Simulation summary

* BPSG with an atomic ratio B:P:Si = 3:2:14 (modeled as Si₂₈B₆P₄O₇₅), reaction P-O + NH3 → P-NH2 + H-O of one molecule with one P-O bond, for cleavage of one typical 1.56 Å bond between the P under attack (bound to 4 O) and the departing O (bound to 1 P and 1 Si, bond angle 151°): PBE0-D3(BJ) on r2SCAN+rVV10 geometries (remark: not checked against measurements; the glass is a bond-switching model) energy of the pre-reaction complex relative to the gas-phase molecule and the bare glass -0.31 eV
* amorphous silicon oxycarbide with 9% C and no H (modelled as Si42C10O64), reaction Si-C + HF → Si-F + H-C of one molecule with one Si-C bond, at one 1.98 Å bond picked for a low product, with the attacked Si bonded to 3 O and 1 C, and the leaving C to 4 Si at angles of 108°, 108° and 120° to the bond: PBE0-D3(BJ) on r2SCAN+rVV10 geometries (remark: not checked against measurements; the glass is a bond-switching model) energy of the pre-reaction complex relative to the gas-phase molecule and the bare glass -0.52 eV
* hydrogenated amorphous silicon carbide (SiC:H) with 42% H (modelled as Si40C44H60), reaction Si-CH3 + H2O → Si-OH + CH4 of one molecule with one Si-CH3 bond, at one 1.88 Å bond picked for a low transition state, with the attacked Si bonded to 2 C and 2 Si, and the leaving C to 3 H and 1 Si at angles of 108°, 109° and 114° to the bond: r2SCAN on r2SCAN+rVV10 geometries (remark: not checked against measurements; the glass is a bond-switching model) energy of the pre-reaction complex relative to the gas-phase molecule and the bare glass 0.00 eV
* OH-containing amorphous SiO₂ (OH/Si molar ratio 1/6, cell composition Si₃₆O₇₅H₆), reaction Si-O + HCl → Si-Cl + H-O of one molecule with one Si-O bond, for cleavage of one 1.61 Å bond selected for a low transition-state energy, where the attacked Si has 4 O neighbors and the departing O has 2 Si neighbors, with an Si–O–Si angle of 140°: r2SCAN+rVV10 (remark: not checked against measurements; the glass is a bond-switching model) energy of the pre-reaction complex relative to the gas-phase molecule and the bare glass -0.48 eV